1. Ir [Fm-3m], (111) cleavage through a layer of substitutional Te on Ir sites, 3.91 Te atoms/nm² (1 per 4 primitive surface cells), charge-neutral supercell, cleaved between atomic layers 2.22 Å apart, Te on the relaxed cleavage surface: DFT-r2SCAN Te Bader charge 0.39 e, shortest tellurium-iridium distance 2.645 Å, z(Te) − z(topmost host atom) 1.09 Å